Calculated properties

[r²SCAN+rVV10] dimerized Si(100)-(2×1) with one terminal Si-F bond per dimer atom, etch step F2(g) → F (on a further Si and a further Si) + F (on the site's own Si), with the surface's Si-Si parted (the first reaction of F2 near the Si-Si back bond of (*Ge)(*Si)SiF2; once the site has reacted with 1 F2; Ge in place of one of the site's Si neighbours), A_cell = 1.18 nm²: ZPE correction to the reactant adsorption energy = 0.02 eV, ΔZPE of reaction, from isolated reactants to product = 0.05 eV